Computed values

formula, space group, case, method, result
CuO₃Sr₂, No. 71, uniaxial strain ∥ [001]: +2%, r²SCAN, density of states N(E) averaged over approximately EF ± 0.2 eV 0.120 states/eV per atom; energy difference ΔE with respect to the unstrained lattice 3.031 meV/atom; uniaxial tensile stress (negative in compression) 3.267 GPa
La6LuScO2, Fm-3m, +0.5% biaxial strain in the (001) plane, rMS-RPBEl, density of states N(E) averaged over approximately EF ± 0.2 eV 0.853 states/eV per atom; energy difference ΔE with respect to the unstrained lattice 0.227 meV/atom; mean in-plane normal stress in the tension-positive convention 0.411 GPa
MgNb₂Rh₃, No. 123, -, optB88-vdW, density of states N(E) averaged over approximately EF ± 0.2 eV 0.888 states/eV per atom
MgScTiCSn, Pmmm, -, SOGGA, density of states N(E) averaged over approximately EF ± 0.2 eV 0.576 states/eV per atom
Cu₂Ge₂LaMg, No. 164, -, TM, density of states N(E) averaged over approximately EF ± 0.2 eV 0.381 states/eV per atom
B2 AlNi, No. 221, +4.5% [001]/[110] shear strain, MVS, density of states N(E) averaged over approximately EF ± 0.2 eV 0.406 states/eV per atom; average electron speed at the Fermi level 7.115 10⁵ m/s
CuNi₂PdSc₄, No. 166, -, r²SCAN, density of states N(E) averaged over approximately EF ± 0.2 eV 0.618 states/eV per atom
GeSnSrZn₂, No. 107, cell parameters taken from SrZn₂GaGe, HISS, density of states N(E) averaged over approximately EF ± 0.2 eV 0.146 states/eV per atom
GeMn₂, No. 194, under biaxial strain of -1% in the (0001) plane, HSE06, density of states N(E) averaged over approximately EF ± 0.2 eV 0.609 states/eV per atom; degree of spin polarisation around EF -55.13 %; largest single-site spin moment (m_max) 4.238 μB
Al₂RuW, No. 38, cell parameters taken from WRuIr₂, r²SCAN, density of states N(E) averaged over approximately EF ± 0.2 eV 0.692 states/eV per atom
Ge₉Pb, No. 8, -, PBEsol, "density of states N(E) averaged over approximately EF ± 0.2 eV 0.070 states/eV per atom; shear modulus (VRH average) 37.90 GPa; polycrystalline Young's modulus (Hill) 93.91 GPa; Voigt-Reuss-Hill Poisson ratio ν_VRH 0.239; polycrystalline longitudinal elastic wave velocity vl 4.344 km/s; speed of sound (shear waves, polycrystal) 2.544 km/s"
TaNiRhZn, I-4m2, -, LDA, density of states N(E) averaged over approximately EF ± 0.2 eV 0.518 states/eV per atom; average electron speed at the Fermi level 1.834 10⁵ m/s